Within DFT (PBEsol), Ge1 Pd3 Pt3 Si2 (P$\bar{6}$2m, no. 189) is found to have a volume of 15 Å³ per atom.
NiCuAs2 (P-3m1) was studied in PET-OMat-S (machine-learned potential), where its volume equals 15 Å³ per atom.
Within MACE-MPA-0 (machine-learned potential), ordered Cd$_{0.25}$Zn$_{0.75}$Se$_{0.75}$Te$_{0.25}$ (Cm, no. 8) (uniaxially strained by +1.5% along [001]) is found to have a volume of 27 Å³ per atom.
Within MACE-MPA-0 (machine-learned potential), Co2 Hf1 Zn1 Zr1 (Imm2, no. 44) (uniaxially strained by +0.75% along [010]) is found to have an energy relative to the unstrained cell of 0.412 meV/atom and a uniaxial stress, positive in tension of 1.110 GPa.
Mg2ZnO3 (C2/c) was studied in r2SCAN meta-GGA, where its lattice constant a equals 5.179 Å, its lattice constant b equals 8.957 Å, its lattice constant c equals 5.183 Å, its density equals 4.751 g/cm³, its mean distance to the nearest neighbour equals 2.098 Å and its β of the conventional cell equals 109.6 °.
Ir1 Ru1 Sc2 (P4/mmm, no. 123) was studied in r2SCAN+rVV10, where its computed band gap equals 0.0 eV.
Ag1 Al1 Ba1 (P4/nmm, no. 129) was studied in PET-OMat-S (machine-learned potential), where its volume equals 30 Å³ per atom.
InSbO4 (I41/amd) (on the lattice of InPO4) was studied in HSE06 hybrid DFT, where its computed band gap equals 3.8 eV.